* reaction Mo(N(CH3)2)4(g) + 2 SiH(CH3)3(g) → Mo(s) + 2 Si(CH3)3(N(CH3)2)(g) + 2 HN(CH3)2(g): optB88-vdW//rev-vdW-DF2 (remark: this method missed its lab check, putting depositions too far uphill) ΔE_elec of reaction -2.13 eV, ΔG at 200 °C with each gas at 1 bar -2.70 eV, ΔG at 300 °C with each gas at 1 bar -2.86 eV, ΔG at 400 °C with each gas at 1 bar -3.01 eV
* a-HfO2 with a surface OH coverage of 6.7 per nm², reaction Hf(NMe2)4 → HfC8H24N4(H)* (in which the surface's O-H bond parts, with what it took from the surface in brackets; Hf(NMe2)4 = tetrakis(dimethylamido)hafnium) at a full inhibitor layer of 1,3-dimethylimidazol-2-ylidene (bound by IMe + H* → C5H9N2*; 0.8 per nm²), simulation cell cross-section 1.19 nm²: rev-vdW-DF2//r2SCAN+rVV10 (remark: not checked against measurements; one patch of a glass that a learned potential made) TS energy relative to separated reactants -1.11 eV, change in transition-state energy due to the inhibitor (inhibited − uninhibited, most favorable site on each) 0.77 eV
* one Mo atom on free-standing monolayer GaS with one S vacancy in the upper face: RPBE on r2SCAN+rVV10 geometries (remark: not checked against measurements; assumes that the spin changes freely) cross-layer diffusion barrier from the global-minimum site 4.00 eV
* Si(100)-(2×1), with one H on each dimer atom, ordered monolayer of the alkene C8H7F9 (Si-H* + R-CH=CH2 → Si-CH2CH2R*, R = 1H,1H,2H,2H-perfluorohexyl), 2.26 molecules per nm², 2 per cell: r2SCAN+rVV10 on rev-vdW-DF2 geometries (remark: not checked against measurements) reaction energy per molecule relative to the uncoated surface and gas-phase molecules (negative = favorable) -2.01 eV